Simulation summary

r²SCAN+rVV10 run on bare α-quartz SiO2(0001), closed by siloxane bridges, reaction Sn(NMe2)4 → Sn(NMe2)3* + NMe2* (dissociative adsorption), 1.44 nm² slab cell (remark: this method missed its lab check on barriers; another bond may react more easily; may be largely strain) finished: reverse barrier = 0.02 eV
r2SCAN meta-GGA run on amorphous ternary oxide containing indium and zinc in a mole ratio of 1 to 3, O atom (neighbours Zn at 1.90 Å (which has 4 O), Zn at 1.95 Å (4 O), Zn at 1.97 Å (4 O), Zn at 2.05 Å (4 O)), quenched sample no. 7, free of defects (remark: not checked against measurements; a learned potential made the glass) finished: initial-state O 1s binding energy relative to the average for oxygen in the defect-free film = -0.04 eV
r2SCAN meta-GGA run on Co (cobalt) [#225], N–N interstitial–interstitial complex, supercell: 108 sites, separation: 4.96 Å, shared host neighbors: none, Co neighbors of each N: 6 finished: relaxation volume change ΔV_rel on pairing = -0.6 Å³, largest displacement among the host lattice atoms = 0.12 angstrom, q_Bader(N) = -1.21 e, nearest N–Co separation = 1.86 angstrom
LAK on r²SCAN geometries run on amorphous InGaZnO4 quenched at 3 K/ps, In atom (neighbours O at 2.05, 2.12, 2.18, 2.19 and 2.22 Å; nearest metal Zn at 3.06 Å; 4.6 Å from the defect) at an O vacancy with one H 2.5 Å away (charge 0; as H on metal; the missing O was bonded to 3 In; the metals nearest to the vacant site are In at 2.1 Å, In at 2.1 Å, In at 2.2 Å, Zn at 2.9 Å and Ga at 3.5 Å) (remark: not checked against measurements; a learned potential made the glass; it may ionize in a larger cell; the isotropic part lacks core polarization; this form is never the stable one in HSE06) finished: ¹¹⁵In hyperfine tensor average (A_xx + A_yy + A_zz)/3 = 145 MHz, A_min(¹¹⁵In) (hyperfine principal value of smallest magnitude) = 141 MHz, second-strongest principal hyperfine coupling to the indium-115 nucleus = 142 MHz, largest-magnitude eigenvalue of the In-115 hyperfine matrix = 154 MHz
PBEsol on HSE06 geometries run on monoclinic HfO2(001) film on an amorphous SiO2 substrate, Y on Hf's site (charge -1; 0.9 Å into the monoclinic HfO2 from the interface; nearest its centre are Y at 0.0 Å, O at 2.1 Å and O at 2.2 Å) in a stack (remark: atoms' shifts narrowly missed their lab check; one small model of the interface) finished: defect-induced O 1s BE shift in the initial-state approximation (one atom, 3.6 Å from the defect center) = -0.49 eV, mean defect-induced chemical shift of the hafnium 4f binding energy (initial state, 2 atoms at 3.7 Å from the defect centre) = -0.34 eV, defect-induced Hf 4f BE shift in the initial-state approximation (one atom, 3.8 Å from the defect center) = -0.57 eV
TASK run on C on O's site near the interface of amorphous HfO2 on amorphous InGa3Zn2O8, 1.9 Å into the amorphous InGa3Zn2O8 from interface 1 (remark: one site in one model; a metastable level in HSE06; includes a wider rearrangement of the stack; the same calculation in HSE06 missed its lab check) finished: ε(+1/0) − E_VBM, a-InGa3Zn2O8 = 1.63 eV
r²SCAN-D4/SMD//B3LYP-D4 run on the aqueous cleavage of the Si-Si bond of Si(SiH3)(OH)2-SiH3 (a cluster model of silicon) by F⁻, 2 further explicit waters, etchant at 1 mol/L, associative path (remark: this method missed its lab check) finished: Gibbs free energy of association of the separated reactants into the reactant complex at 25 °C = -7.3 kJ/mol, Gibbs free energy change at 25 °C from the separated reactants to transition state 1 (Si-F bond-forming step) = 27.7 kJ/mol, ΔG of the first intermediate (adduct) vs. separated reactants at 25 °C = 12.8 kJ/mol, ΔG‡ of TS2 (Si–Si scission, 25 °C) measured from the separated reactants = 25.2 kJ/mol, free energy of intermediate 2, with the bond cleaved and a new group on the centre, relative to the isolated reactants at 25 °C = 2.5 kJ/mol, Gibbs free energy of TS3 (H transfer) relative to the separated reactants at 25 °C = -2.2 kJ/mol
optB88-vdW//rev-vdW-DF2 run on reaction MoH2Cp2* + H* → MoHCp2* + H2* on Si-terminated Mo5Si3(110) (remark: this method puts whole depositions too far uphill) finished: reaction energy for separately adsorbed reactants and products = 0.26 eV
PBE0-D3(BJ)//ωB97X-D3(BJ) run on gas-phase insertion reaction of SiCl2 with IrCl3 giving Ir(SiCl3)Cl2 (remark: the same calculation in ωB97M-V missed its lab check on transition metals' reaction enthalpies; strong spin-orbit coupling is left out) finished: heat of reaction ΔH at 298 K = -324.1 kJ/mol
r²SCAN on r²SCAN+rVV10 geometries run on Al2O3 (amorphous, 7.2 surface OH per nm²), surface O atom (bonded to H and Al, and to Ta of the adsorbate; level with the adsorbate-free surface's top heavy atom) beside intact adsorbed Ta(NtBu)(NEt2)3, surface coverage 0.45 nm⁻² (remark: one small patch, and a learned potential made the glass; the surface is metastable, as it has a lower form; at best metastable, as a reacted form is lower) finished: ground-state q_Bader(O) = -1.42 e, O Bader charge (core-hole state, incl. hole charge) = -0.95 e
r2SCAN meta-GGA run on non-crystalline In–Ga–Zn oxide with [In]:[Ga]:[Zn] = 2:1:3, O atom (bonded to 2 In and 2 Zn; 3.06 Å from the defect) at an O vacancy with one H 3.6 Å away (charge -1; as H on metal; the missing O was bonded to 1 In, 2 Ga and 1 Zn; the metals nearest to the vacant site are Ga at 1.3 Å, In at 1.7 Å, Zn at 2.7 Å, Ga at 3.1 Å and Zn at 3.3 Å) (remark: not checked against measurements; a learned potential made the glass; metals trap two of the electrons, and in HSE06 such forms are almost never as stable as charge +1; without the cell's charged background, about 0.2 eV higher per unit of positive charge; with the core hole its sign may differ) finished: initial-state O 1s binding energy relative to the average for oxygen in the defect-free film = -0.04 eV, initial-state oxygen 1s core-electron binding energy minus that of the same atom without the defect = -0.12 eV
rev-vdW-DF2 run on CH2 on Rh(111) with 6.0 preadsorbed Cl atoms per nm², simulation cell of 1.01 nm² in the surface plane (remark: this method missed its lab check on clean surfaces) finished: reaction energy of formation from gaseous CH4 and gaseous H2 = 1.07 eV, E_ads − E_ads(clean surface), positive if weaker = 0.40 eV
PBEsol on HSE06 geometries run on ordered Hf0.5Zr0.5O2 [#7], fluorine substituting for oxygen adjacent to nitrogen substituting for oxygen, polar orthorhombic phase, Hf and Zr in alternating (001) planes, charge state -1, S = 1/2, at the O site with 1 Hf and 2 Zr neighbours (mean 2.11 Å) and the O site with 2 Hf and 2 Zr neighbours (mean 2.19 Å), approximate C1 symmetry finished: total net spin on fluorine atoms = 0.01 electrons, total net spin on hafnium atoms = 0.15 electrons, total net spin on nitrogen atoms = 0.00 electrons, total net spin on oxygen atoms = 0.30 electrons, total net spin on zirconium atoms = 0.54 electrons
r²SCAN+rVV10 with HSE06 band edges run on ordered Mg0.5Zn0.5Se [#115], gold substituting for magnesium, ordered compound, μ_i set to the pure elements (remark: not checked against measurements) finished: ΔH_f (E_F = E_VBM + E_g/2) = 3.78 eV, q minimizing the formation energy E_f(q) at E_F = E_g/2 above the VBM = -1 e
r²SCAN-D4//ωB97X-D3(BJ) run on the product complex of the gas-phase ligand exchange TaH(CH3)2Cl2 + BH3 → TaH2(CH3)Cl2 + BH2CH3, singlet (remark: not checked against measurements) finished: enthalpy at 298 K with respect to the infinitely separated reactants = -173.0 kJ/mol
GGA-PBEsol run on otherwise H-covered Si(001)-2×1, band of the antisymmetric deformation of SiH3 bonded to Ge (mixed with the antisymmetric deformation of SiH3 bonded to Si; 2 modes per cell) at the reacting site after the step Si2H6(g) → SiH3* + SiH3* (at neighbouring atoms of two dimers in one row (bare Si and bare Ge)), 2.4 nm² cell (remark: not checked against measurements; the product may have lower forms) finished: I_IR per cell (E ⊥ surface) = 0.4 km/mol
r²SCAN+rVV10 on rev-vdW-DF2 geometries run on clean RuO2(110) surface, ordered monolayer of the carboxylic acid C7H6O2 (R-COOH → RCOO* + H*, R = phenyl, H* on a surface anion), packing density 3.4 molecules/nm², 2 per supercell (remark: this kind of calculation missed its lab check; r2SCAN+rVV10's magnetism here may be an artefact; such changes were mostly too negative; without spin, though the layer may be magnetic) finished: coating-induced work function change = -1.01 eV
r2SCAN meta-GGA run on interstitial H in amorphous Sn-Zn oxide (Sn:Zn = 1:2), charge +1, as a hydroxyl whose O is bonded to Zn at 1.99 Å, Zn at 2.05 Å, Sn at 2.20 Å, with the next O 1.55 Å from H (remark: a learned potential made the glass; this method's wavenumbers just missed their lab check) finished: harmonic O–H stretch wavenumber = 2678 cm-1, O-H bond length = 1.018 angstrom, Q_B(H) = 0.63 e
HSE06 on r²SCAN geometries run on non-crystalline In–Ga–Zn oxide with [In]:[Ga]:[Zn] = 3:2:1, O atom (bonded to 3 In and 1 Zn at 2.09 to 2.32 Å), quenched sample no. 4, free of defects (remark: such values missed their lab check; a learned potential made the glass; the sign means little, as η is near 1) finished: ¹⁷O QCC (C_Q) = 3.34 MHz
DD-r²SCAN run on rutile tin dioxide [#136], palladium substituting for tin, net magnetization 0 μB (q = 0), 1 μB (q = -1) (remark: the carrier changes its orbital on the way; from an extrapolated curve; such barriers missed their lab check, and real ones can be far lower) finished: classical e⁻ capture barrier (CCD curve crossing, q_initial = 0) = 0.02 eV
r2SCAN meta-GGA run on single Cl atom inserted into amorphous W4N, no ZPVE, mean of per-cell values (remark: not checked against measurements; a most stable site has a host atom moved to another place, and a lower one may have been missed; an unconverged hop may be higher; for H in metallic glasses such barriers are mostly above the measured ones; a learned potential made the glass) finished: energy barrier to diffusion E_diff = 3.19 eV
r2SCAN meta-GGA run on β-Ga2O3 [C2/m], S on O's site next to a vacancy of O, on the O site with 3 Ga neighbours at a mean 1.91 Å and the O site with 3 Ga neighbours at a mean 1.91 Å, net spin 1 μB at charge +1 and 0 μB at charge 0, in a metastable form at charge 0 (remark: one charge is never the lowest (negative U); such energies were too low in their lab check) finished: E_abs for electron photoemission to the conduction band from q = 0 (vertical) = 2.39 eV
r²SCAN with HSE06 band edges run on Aurivillius-phase strontium bismuth tantalate [#36], zinc substituting for bismuth, best-case growth conditions for incorporation, μ_Zn = -2.18 eV and μ_Bi = -1.73 eV with the elemental standard states as zero (remark: not checked against measurements) finished: formation energy at the VBM for charge state +3 = -0.31 eV, formation energy at the VBM for charge state +2 = 0.30 eV, formation energy at the VBM for charge state +1 = 1.37 eV, formation energy at the VBM for charge state -1 = 3.31 eV, ΔH_f (E_F = E_VBM + E_g/2) = 1.43 eV
r2SCAN meta-GGA run on amorphous In-Ga-Zn oxide (In:Ga:Zn = 1:3:6), O atom (bonded to 1 Ga and 3 Zn; 2.64 Å from the defect) at an O vacancy holding two H (charge +2; as one H on metal and a hydroxyl; the missing O was bonded to 1 Ga and 3 Zn; nearest metals Ga at 1.6 Å, Zn at 2.1 Å, Zn at 2.1 Å, Zn at 2.6 Å and In at 3.4 Å) (remark: such values missed their lab check; a learned potential made the glass; the sign means little, as η is near 1) finished: ¹⁷O QCC (C_Q) = 2.77 MHz, electric-field-gradient (EFG) asymmetry η = 0.91
ωB97X-D3(BJ) run on precursor complex in the gas-phase ligand metathesis of HfI4 with SiH(CH3)3 giving HfHI3 and SiI(CH3)3, in the singlet electronic state finished: distance between the Si and I atoms that become bonded in the reaction = 3.99 angstrom, Mayer bond order of the Si–I bond formed in the reaction = 0.00
r2SCAN meta-GGA run on monoclinic hafnium oxide, niobium substituting for hafnium adjacent to silicon substituting for hafnium, charge state +1 finished: Bader charge of one Hf atom 2.9 Å from the defect center = 2.67 e, Bader charge of one O atom 3.1 Å from the defect center = -1.24 e, Bader charge of one O atom 3.3 Å from the defect center = -1.30 e, Bader charge of one O atom 3.5 Å from the defect center = -1.47 e, Bader charge of one O atom 3.6 Å from the defect center = -1.26 e, Bader charge of one O atom 3.8 Å from the defect center = -1.25 e
rev-vdW-DF2 run on C2H5 on PF3-precovered Ir(111) (2.9 PF3/nm²), simulation cell of 1.03 nm² in the surface plane finished: q_Bader(ads) = -0.05 e, work function change upon adsorption, ΔΦ = -0.21 eV, highest harmonic vibrational frequency of the adsorbate = 2990 cm-1
r2SCAN meta-GGA run on bulk ZnSe (F-43m) in which 3.12% of the selenium sites are occupied by chlorine (impurity density 6.9×10²⁰ cm⁻³), neutral dopants arranged periodically, fixed undoped r2SCAN cell, without spin-orbit interaction (remark: not checked against measurements) finished: number of free electrons per dopant atom = 1
HSE06 on r²SCAN geometries run on amorphous ternary oxide containing gallium and zinc in a mole ratio of 1 to 2, Zn atom (bonded to 4 O at 1.90 to 2.04 Å), quenched sample no. 3, free of defects (remark: such values missed their lab check; a learned potential made the glass) finished: nuclear quadrupole coupling constant C_Q of ⁶⁷Zn = -15.3 MHz
HSE06 (relaxed in HSE06) run on interstitial H in amorphous In-Ga-Zn-O with an In:Ga:Zn atomic ratio of 2:1:1, sample #6 (171 atoms), Fermi level at the CBM, relative to ½H2 (remark: a learned potential made the glass; the activation energy is too high, to judge by measurements) finished: formation energy of the most stable site plus percolation barrier for migration, charge +1 = 0.14 eV
HSE06 hybrid DFT run on gallium vacancy in the vicinity of the interface between a pseudomorphic In0.5Ga0.5As layer and InP(001), interface 1, 8.1 Å into In0.5Ga0.5As, 4×As coordination (remark: one site in one model; a broken-symmetry spin state) finished: net spin moment, q = -1 = 0.00 μB, closest As–As distance across the vacancy at charge -1 = 3.53 angstrom, largest atomic Hirshfeld spin population, on As, charge state -1 = 0.44 μB
HSE06 at r²SCAN's lattice run on AlN (aluminum nitride), boron substituting for aluminum adjacent to a nitrogen monovacancy, defect charge +1, Cs point symmetry finished: mean B–N distance (defect B to 3 N neighbours) = 1.529 angstrom